First-principles data

- S_Cu substitutional defect at the (112) symmetric [1-10]-tilt grain boundary in θ-CuAl₂, 0.83 nm² per solute atom: RPBE (remark: not checked against measurements; the solute relaxes over 1 Å off that site) segregation energy from its most stable form, off the lattice sites beside an empty Cu site, in bulk CuAl2 (negative if bound) (most stable site) -0.90 eV